DFT results

Within HSE03+SOC, Zr<sub>2</sub>CaSrN<sub>4</sub> [Imma] (remark: doubtful: the cell and its end members may not have kept one structure) is found to have an energy of mixing from CaZrN2 and SrZrN2 in the Imma structure of 64.85 meV/atom.